First-principles data

Formula & Space group & Theory & Result & measured \\
\hline
Cu$_{3}$ZnCr$_{4}$O$_{12}$ & No. 204 & r2SCAN+U & total magnetic moment per atom 0.0 μ_B/atom & - \\
ordered CdTe$_{0.8}$Se$_{0.2}$ & No. 156 & r2SCAN+rVV10 & average QTAIM charge of Cd 0.65 e; average QTAIM charge of Te -0.61 e; average QTAIM charge of Se -0.82 e & - \\
SnGeMoO$_{6}$ & No. 102 & r2SCAN & Mo spin moment magnitude (with SOC) 1.06 Bohr magnetons & - \\
CsAuTe & No. 51 & r2SCAN+rVV10 & ΔE(VB1–VB2) 0.32 eV & - \\
La$_{3}$Cu$_{2}$Sn$_{4}$ & No. 12 & r2SCAN & bare Drude plasma energy 2.53 eV; smallest eigenvalue of the unscreened plasma frequency tensor 1.65 eV; lowest-energy plasmon 12.68 eV; solar absorptance α$_{s}$ (opaque) 50 %; visible light transmittance of a 10 nm film 30 %; spectral extent of optical hyperbolicity 0.00 eV & - \\
TlAg$_{3}$VSe$_{4}$ & No. 215 & r2SCAN+rVV10 & calculated band gap in the presence of spin-orbit coupling 0.00 eV & - \\
dicopper tin trisulfide (Cu$_{2}$SnS$_{3}$) & No. 44 & r2SCAN & formation energy from the elements -0.4 eV/atom & Cu2SnS3 (phase not stated): formation enthalpy = -242.6 kJ/mol (298 K, EMF) \\
LaMg4Zn2 & P42/mnm & r2SCAN & calculated band gap E$_{g}$ 0.0 eV & - \\